First-principles data

According to r²SCAN, ZrTiSn (I4/mmm, tetragonal) has a plasma frequency of 2.85 eV, a rms Fermi velocity of 3.49 ×10⁵ m/s, a resistivity times mean free path of 22.4 ×10⁻¹⁶ Ω m², a lowest plasma frequency of 1.60 eV, a highest plasma frequency of 3.30 eV and a resistivity times mean free path along best axis of 17.0 ×10⁻¹⁶ Ω m².
At the r²SCAN+rVV10 level, C18H14N2O2S2 (P21/c) shows a field gradient Vzz (O) of 16.9 ×10²¹ V/m², a field gradient's asymmetry (O) of 0.66, a quadrupole coupling size (O) of 10.5 MHz, a highest NQR line (O) of 2.93 MHz, a field gradient Vzz (N) of -7.56 ×10²¹ V/m² and a field gradient's asymmetry (N) of 0.22.
According to r²SCAN, Na<sub>2</sub>HTeSO<sub>5</sub>F<sub>3</sub> (P2<sub>1</sub>/c, monoclinic) has a gap slope with pressure of 23.3 meV/GPa, a theoretical gap slope with log volume of -0.78 eV, a theoretical least direct gap slope with log volume of -0.74 eV and a hydrostatic bulk modulus of 33.5 GPa.
According to r²SCAN+rVV10 shifted to the HSE06 gap, Cs3AlP2 (P21/c) has a refractive index at long wavelengths of 2.32, an electronic permittivity of 5.37, a refractive index at 589 nm of 2.66, a birefringence at long wavelengths of 0.241, a birefringence at 589 nm of 0.440 and an onset of direct absorption at 1 per μm of 2.13 eV.